r2SCAN+rVV10 predicts that the reaction H* + H* → H2(g) (recombinative desorption) at facing atoms of two dimer rows (Ge-H and Ge-H) on otherwise clean Ge(001)-2×1 (2.56 nm² cell) has a TS distance between the two H atoms that become bonded of 1.16 Å, a transition-state interatomic distance of the Ge–H bond broken in the reaction, smaller of two values of 1.83 Å, a transition-state interatomic distance of the Ge–H bond broken in the reaction, larger of two values of 1.83 Å and a ν_i(TS), lower bound of 1320 cm-1.
r2SCAN+rVV10 predicts that the reaction H2O(g) + H* → OH* + H2(g) (exchange with a surface group; the molecule's H atom bonds to the surface group's H atom, and the rest of the molecule stays on the surface) at a surface In atom on otherwise clean InN(11-20) (1.40 nm² cell) (remark: the saddle covers only part of the step) has a TS distance between the two H atoms that become bonded of 0.76 Å, a R(O-H) in the transition-state geometry, bond broken of 2.48 Å, a R(In-H) in the transition-state geometry, bond broken of 2.51 Å and a ν_i(TS), lower bound of 32 cm-1.
r2SCAN+rVV10 gives the reaction H(g) + H* → H2(g) (abstraction by a radical) at a surface C atom on diamond(110):H (1.07 nm² supercell) a TS distance between the two H atoms that become bonded of 1.04 Å, a R(C-H) in the transition-state geometry, bond broken of 1.25 Å and a ν_i(TS), lower bound of 873 cm-1.
r2SCAN+rVV10 gives the reaction O-H* + O-SiH2Me* → (O)2SiHMe* + H2 (later ligand exchange; following O-H* + SiH3Me → O-SiH2Me* + H2; the grafted Si is bonded to one O of the surface) on amorphous SiO2 with a surface OH concentration of 4.1 per nm² (1.45 nm² supercell) (remark: one patch of a glass that a learned potential made) a TS distance between the two H atoms that become bonded of 1.08 Å, a transition-state interatomic distance of the Si–O bond made in the reaction of 1.84 Å, a transition-state interatomic distance of the H–O bond made in the reaction of 1.29 Å, a transition-state interatomic distance of the O–H bond broken in the reaction, smaller of two values of 1.13 Å, a transition-state interatomic distance of the O–H bond broken in the reaction, larger of two values of 1.14 Å and a R(Si-H) in the transition-state geometry, bond broken of 1.68 Å.